Simulation summary

Q: What does r2SCAN+rVV10 give for perovskite (SrHfO3)_8 containing 2 substitutional Ca at Sr positions (quasi-random site occupation (one cell), zero-stress geometry) (remark: not checked against measurements)?
A: The relative energy ΔE referenced to 0.75 perovskite SrHfO3 and 0.25 perovskite CaHfO3 is 41.6 meV per formula unit.

Q: What does DFT-r2SCAN give for Ru on Ga's site in wurtzite GaN [P63mc] (net spin 0 μB at charge +1 and 1 μB at charge 0) (remark: such energies were too low in their lab check)?
A: The E_opt (vertical), electron photoionization to the conduction band from charge 0 is 0.97 eV and the classical (Franck-Condon) emission energy for radiative hole capture at charge 0 is 1.39 eV.

Task: estimate the DD-RSH-CAM result for As-site B (B_{As}) in ordered In0.75Al0.25As [P-43m] (atomically ordered alloy).
Answer: shortest B–Al bond length, q = 0 2.14 Å, distance of the B atom from the lattice site, charge 0 0.19 Å, shortest B–Al bond length, q = -1 2.12 Å, distance of the B atom from the lattice site, charge -1 0.10 Å, shortest B–Al bond length, q = -2 2.10 Å and distance of the B atom from the lattice site, charge -2 0.04 Å

Q: What does r2SCAN on r2SCAN+rVV10 geometries give for 2H-MoSe2:Cl (P63/mmc, 6.25% Se-site substitution, [Cl] = 2.0×10²¹ cm⁻³) (bulk layered solid, periodic dopant array in the neutral charge state, lattice constrained to that of the undoped solid (r2SCAN+rVV10)) (remark: the same calculation in HSE06 missed its lab check)?
A: The spin-orbit correction to the optical effective mass m*_opt in a rigid-band model of the pristine host at equal electron density is 2 %.